{"formula": "Nb2VB3", "sg": "I4/mmm", "xc": "DFT-LDA", "bulk modulus [GPa]": 254}
{"formula": "monoclinic Mg3Zn3S2Se3Te", "sg": "Pm", "xc": "MACE-MPA-0 (machine-learned potential)", "bulk modulus [GPa]": 49}
{"formula": "InGaSe2", "sg": "P63mc", "xc": "PBE+D3(BJ)", "bulk modulus [GPa]": 29}
{"formula": "orthorhombic lutetium yttrium boride (LuYB8)", "sg": "Pmc21", "xc": "MACE-MPA-0 (machine-learned potential)", "bulk modulus [GPa]": 190}
{"formula": "monoclinic Bi4InSbTe9", "sg": "Cm", "xc": "MACE-MPA-0+D3(BJ) (machine-learned potential)", "bulk modulus [GPa]": 37}
{"formula": "cubic Se3S", "sg": "Im-3m", "xc": "DFT-LDA", "bulk modulus [GPa]": 90}
{"formula": "orthorhombic Ag2CS3", "sg": "Cmc21", "xc": "DFT (PBE)", "bulk modulus [GPa]": 26}
{"formula": "tetragonal magnesium cadmium oxide (MgCdO2)", "sg": "P4/mmm", "xc": "PBE+D3(BJ)", "bulk modulus [GPa]": 136}
{"formula": "rhombohedral GaAlPSb", "sg": "R3m", "xc": "PET-OMAD-S (machine-learned potential)", "bulk modulus [GPa]": 63}
{"formula": "Sn4GeSi3", "sg": "Pmm2", "xc": "SevenNet-l3i5+D3(BJ) (machine-learned potential)", "bulk modulus [GPa]": 62}
{"formula": "rhombohedral Sn4SeS7", "sg": "R3m", "xc": "PET-OMat-S (machine-learned potential)", "bulk modulus [GPa]": 37}
{"formula": "CdZn5O6", "sg": "P3m1", "xc": "SevenNet-0 (machine-learned potential)", "bulk modulus [GPa]": 124}
{"formula": "orthorhombic tungsten molybdenum silicide (W2MoSi6)", "sg": "Fmmm", "xc": "DFT (PBE)", "bulk modulus [GPa]": 214}
{"formula": "cubic intermetallic SrCa4La3", "sg": "Im-3m", "xc": "PET-OMAD-S (machine-learned potential)", "bulk modulus [GPa]": 22}
{"formula": "Ga4PSb3", "sg": "Amm2", "xc": "PET-OMAD-S (machine-learned potential)", "bulk modulus [GPa]": 54}
{"formula": "rhombohedral ZnGeN2 (zinc germanium dinitride)", "sg": "R3m", "xc": "DFT (PBEsol)", "bulk modulus [GPa]": 166}